Simulation summary

Crystal	System	Theory	Remark	Lower bound on the orders of magnitude by which uptake is faster on Co(0001) than on SiO2 at 250 °C	Lower bound on the orders of magnitude by which uptake is faster on Co(0001) than on SiO2 at 350 °C	Upper limit of log10 of the uptake rate on Co(0001) over that on SiO2 at 250 °C	Upper limit of log10 of the uptake rate on Co(0001) over that on SiO2 at 350 °C
bare Co(0001) versus amorphous SiO2 with 4.1 OH per nm²	initial uptake of tricarbonyl(trimethylenemethane)ruthenium after the inhibitor aniline (100 Pa; a layer with a one-molecule gap in each cell wherever it stays), precursor at 10 Pa	transition-state theory on r²SCAN+rVV10 (no better than guessing on published processes)	this method missed its lab check on sticking probabilities; first steps on ideal surfaces, not a film's selectivity; one patch of a glass that a learned potential made; the limits are for a further step that takes 1 s or no time; the reference surface relaxed to a lower form; the slab has a lower form; this approach missed its lab check on selectivity; uptake on Co(0001) is rough	7.3	7.0	8.8	10.3